We ran r2SCAN+rVV10 on C20H32CdN4O6S2 (P-1) and found that its m_h* at 2° from [01−1] is 7.0 m₀, its m_h* at 4° from [111] is 35 m₀ and its hole eff. mass (26° from bc-plane normal) is 46 m₀.

When C17H18O3S (P-1) is calculated with r2SCAN+rVV10, the atomic volume is 9 A^3/atom.

We ran DFT-HSE06 on MgSnP2O7 (P21/c, #14) and found that its calculated VBM–CBM gap is 4.8 eV.

When La4YAg5 (P4/mmm, #123) is calculated with DFT-r2SCAN (remark: metallic, and in good metals electrons carry most of the heat), the ratio of bulk modulus to shear modulus is 2.97, the longitudinal sound velocity is 3.38 km/s, the shear sound velocity is 1.63 km/s, the average acoustic velocity is 1.83 km/s, the θ_D is 182 K and the minimum phonon thermal conductivity is 0.41 W m⁻¹ K⁻¹.

We ran r2SCAN+rVV10 on C10H16Cl5Cu3N4Se2 (C2/c) and found that its electron mass in a direction 14° away from the perpendicular to the b–c plane is 0.30 m₀ and its electron effective mass along a direction 14° from [001] is 28 m₀.

When Sr2Cu3Al6 (P-62m, #189) is calculated with DFT-r2SCAN, the interband part of Im ε(ω) at a photon energy of 3 eV is 13 and the interband part of Im ε(ω) at a photon energy of 5 eV is 4.0.

When Mn2Fe3Ge (I41/amd, #141) is calculated with DFT-r2SCAN, the d_NN(Fe–Ge) is 2.57 angstrom and the d_NN(Mn–Fe) is 2.57 angstrom.

We ran DFT-r2SCAN on Y8RuPd2 (C2/m) and found that its average QTAIM atomic volume of Y is 20.7 Å³, its average QTAIM atomic volume of Ru is 44.2 Å³ and its average QTAIM atomic volume of Pd is 38.7 Å³.

We ran DFT-r2SCAN on Ni3Zn2Al8 (Cmmm, #65) and found that its electronic density of states at the Fermi level N(E_F) is 0.29 per eV per atom.

We ran DFT-r2SCAN on Li4GaRuO6 (C2) and found that its convex hull distance ΔE_hull is 12 meV per atom, its cohesive energy (E_coh) is 4.64 eV per atom and its density is 4.61 g cm⁻³.

We ran DFT-r2SCAN on MgAgAs-type HoAuSn (remark: 4f levels left out) and found that its convex hull distance ΔE_hull is 0.0 meV per atom, its density is 10.82 g cm⁻³ and its formation energy with SOC is -0.974 eV per atom.

When Mg3Ni2Pd (P4/mmm) is calculated with DFT-r2SCAN, the (ρλ)_max (worst transport axis) is 12.8 ×10⁻¹⁶ Ω m² and the degree of spin polarization of the current is 37 %.